Crystal	Space group	System	Functional	Remark	Result
lutetium pyrosilicate	C2/m	-	r2SCAN+D3(BJ)-ATM	-	electron effective mass 0.48 m0
TaCu₂	Fd3̄m	-	r2SCAN	-	density of states within about 0.2 eV of the Fermi energy 1.766 states/eV per atom
Sn₂Ge₂SeTe₃	Cm	+1.5% shear strain between [010] and [001]	HSE06@PBE	-	computed minimum direct energy gap 0.745 eV
V2FeNi3	P4/mmm	-	LDA	-	density of states within about 0.2 eV of the Fermi energy 0.873 states/eV per atom; spin polarization ratio near the Fermi energy 1.99 %; largest on-site spin moment 2.251 μB; magneto-crystalline anisotropy energy per atom (positive values indicate an easy axis) 0.027 meV atom⁻¹; magneto-crystalline anisotropy energy (MAE) per volume (positive values favour an easy axis) 0.396 MJ/m³; orbital contribution to the magnetic moment of the most magnetic element 0.040 μB
PbTi₃O₇	P2₁/m	-2% uniaxial strain along [100]	HSE06	-	computed band gap 3.27 eV
Mg3S2Se	Cm	-	WC	doubtful: it includes the strain energy of another functional's geometry	ΔE relative to the Cc configuration 2.536 meV atom⁻¹
Cd₂HgS₂Te	I4̄m2	-	LDA	doubtful: it includes the strain energy of another functional's geometry	formation energy -0.41 eV atom⁻¹
alpha-NiS	P63/mmc	-2.25% biaxial strain in the (0001) plane	PET-OMAD-S (machine-learned potential)	-	E(ε) − E(0) 5.675 meV atom⁻¹; average in-plane stress (σ_xx + σ_yy)/2 (tensile > 0) -4.249 GPa
carbon dioxide	P4₂/mnm	-	DD-RSH-CAM	-	computed band gap 11.99 eV
BaNi₃O₄	Cmmm	-	PBEsol	not the ground state	magnetic moment per atom 0.21 μ_B/atom
YWF₆	Fm3̄m	+1% biaxial strain in the (001) plane, other dimensions held	r2SCAN	-	average nearest-neighbor distance 2.068 Å; shortest Y–neighbor distance in the first coordination shell 2.174 Å; maximum distance from Y to its first-shell neighbors 2.197 Å
Zn₂Hg₃Te₅	I4̄m2	-	PBEsol	-	lowest zone-center optical phonon frequency (negative if imaginary) 14.19 cm⁻¹